Calculations on Bi2Se2S (Pnma, orthorhombic) with strained cells' stresses (r²SCAN+rVV10) yield a P-wave modulus (AMSET input) of 56 GPa.

With strained cells' stresses (r²SCAN+rVV10), we obtain for FeAsTe (P21/c, monoclinic) a P-wave modulus (AMSET input) of 260 GPa.

With strained cells' stresses (r²SCAN+rVV10), we obtain for Ag2ZnSiTe4 (I-42m, tetragonal) a P-wave modulus (AMSET input) of 71 GPa.

With strained cells' stresses (r²SCAN+rVV10), we obtain for NaSb3O4Br2 (Amm2, orthorhombic) a P-wave modulus (AMSET input) of 101 GPa.

With strained cells' stresses (r²SCAN+rVV10), we obtain for CuInSiS4 (I-4, tetragonal) a P-wave modulus (AMSET input) of 81 GPa.

With strained cells' stresses (r²SCAN), we obtain for AgZnGaSe3 (Cm) a P-wave modulus (AMSET input) of 89 GPa.

With strained cells' stresses (r²SCAN), we obtain for Ruddlesden-Popper Ba2PbO4 a P-wave modulus (AMSET input) of 161 GPa.

With strained cells' stresses (r²SCAN), we obtain for Zn2Ge2SbAs3 (C2, monoclinic) a P-wave modulus (AMSET input) of 118 GPa.